DFT results

According to r2SCAN shifted to the HSE06 gap, NH₄ZrSnF₇ (space group Pmna, no. 53) has a refractive index at 589 nm (along a) of 1.64, a refractive index at 589 nm (along b) of 1.64 and a refractive index at 589 nm (along c) of 1.66.
At the r2SCAN+U shifted to the HSE06 gap level, maxwellite-type NaFe(SO₄)F shows an onset of direct absorption at 1 per μm of 5.86 eV, a theoretical onset above band gap of 1.42 eV, an onset of direct absorption at 10 per μm of 6.97 eV, a direct absorption at 589 nm of 0.00 per μm and an efficiency of an ideal solar cell 0.5 μm thick by direct absorption of 0.0 %.
According to DFT-r2SCAN, SrPd5Si3 (space group Cmcm) has a nearest neighbours (Pd–Si) of 2.31 Å and a nearest neighbours (Sr–Si) of 3.37 Å.
According to r2SCAN+U, MnIrO₄ (space group P2₁/c, no. 14) has a nearest neighbours (Mn–O) of 1.90 Å and a nearest neighbours (Ir–O) of 1.93 Å.
According to DFT-r2SCAN, CaRh2GaGe (space group P4/nmm) has a reflectance (450 nm) of 52 %, a reflectance (550 nm) of 57 %, a reflectance (633 nm) of 61 % and a reflectance (650 nm) of 62 %.
At the r2SCAN+rVV10 level, Rb₃TlTe₂ (space group Ibam, no. 72) shows an energy above hull of 38 meV/atom, a cohesive energy of 2.60 eV/atom, a density of 4.61 g/cm³ and a formation energy with spin-orbit coupling of -0.942 eV/atom.
At the DFT-r2SCAN level, Li3WRh4 (space group I4/mmm) shows a mean Bader basin volume (Li) of 2.8 Å³, a mean Bader basin volume (W) of 14.2 Å³ and a mean Bader basin volume (Rh) of 19.9 Å³.
At the DFT-HSE06 level, PdO2 (space group P-3m1) shows a theoretical least direct gap of 2.88 eV and a theoretical band gap with spin-orbit coupling of 2.46 eV.
According to DFT-r2SCAN, iridium-193 Mössbauer spectra of La₂RuIr₃Sb₄ (space group P4̄m2, no. 115) has a mean isomer shift against Ir metal of -0.39 mm/s.
At the DFT-r2SCAN level, Zr₂RhPd (space group Amm2, no. 38) shows a permittivity at 633 nm (ε1) of -1.4 and a permittivity at 633 nm (ε2) of 21.
At the r2SCAN+U level, La₃Co₂O₉ (space group Cc, no. 9) shows a theoretical band gap of 0.81 eV.
According to r2SCAN+SOC, MnAlGeO₅ (space group Pnnm, no. 58) has a magnetic anisotropy constant of 0.67 MJ/m³ and a magnetic anisotropy energy of 0.41 meV per magnetic atom.
According to r2SCAN+rVV10, BaCa2ZnSe4 (space group Cmcm) has a mean Bader charge (Ba) of 1.47 e, a mean Bader charge (Ca) of 1.50 e, a mean Bader charge (Zn) of 0.76 e and a mean Bader charge (Se) of -1.31 e.
According to DFT-r2SCAN, Hf2CoZn (space group P4/mmm) has a plasma frequency of 2.46 eV, a rms Fermi velocity of 2.18 ×10⁵ m/s, a resistivity times mean free path of 21.0 ×10⁻¹⁶ Ω m², a lowest plasma frequency of 1.83 eV, a highest plasma frequency of 2.72 eV and a resistivity times mean free path along best axis of 18.5 ×10⁻¹⁶ Ω m².
According to DFT-r2SCAN, GdTa3O9 (space group P21/m) has a mean spins with what they induce (Gd) of 7 μB.
According to DFT-r2SCAN, CaFe6Ge6 (space group P6/mmm) has a mean Bader charge (Ca) of 1.28 e, a mean Bader charge (Fe) of 0.15 e and a mean Bader charge (Ge) of -0.37 e.
At the DFT-r2SCAN level, YMg₉Zn₂ (space group I4₁/amd, no. 141) shows a mean Bader charge (Y) of 1.36 e and a mean Bader charge (Zn) of -4.12 e.
According to DFT-r2SCAN, SrPt₄Si₁₂ (space group Im3̄, no. 204) has an interband ε2 (3 eV) of 13 and an interband ε2 (5 eV) of 8.8.
According to DFT-r2SCAN, ScTaRh₂Bi₂ (space group Pmn2₁, no. 31) has a nearest neighbours (Ta–Rh) of 2.53 Å, a nearest neighbours (Rh–Bi) of 2.69 Å and a nearest neighbours (Sc–Rh) of 2.77 Å.
At the r2SCAN+U level, Ni₃RhO₆ (space group R3̄, no. 148) shows a magnetisation of 0.34 T and a spin polarisation at Fermi level of 100 %.
According to r2SCAN shifted to the HSE06 gap, Tl2ZrW3O12 (space group C2) has a refractive index at long wavelengths of 2.12, an electronic permittivity of 4.49, a refractive index at 589 nm of 2.19, a birefringence at long wavelengths of 0.090, a birefringence at 589 nm of 0.103 and a Abbe number of 23.
At the DFT-r2SCAN level, BaCuZn2 (space group R-3m) shows an absorption of a small sphere in water (400 to 700 nm) of 34 μm²/μm³ and an absorption of a small sphere in water (700 to 1350 nm) of 5.6 μm²/μm³.
According to DFT-r2SCAN, Mg₆PdZn (space group I4/mmm, no. 139) has a states at the Fermi level per eV per atom of its element (Pd 4d) of 0.12 and a states at the Fermi level per eV per atom of its element (Zn 3d) of 0.004.
At the DFT-r2SCAN level, CoNi₄Al₅ (space group P4/mmm, no. 123) shows a plasma frequency of 6.10 eV, a rms Fermi velocity of 6.62 ×10⁵ m/s, a resistivity times mean free path of 9.03 ×10⁻¹⁶ Ω m², a lowest plasma frequency of 5.27 eV, a highest plasma frequency of 6.47 eV and a resistivity times mean free path along best axis of 7.99 ×10⁻¹⁶ Ω m².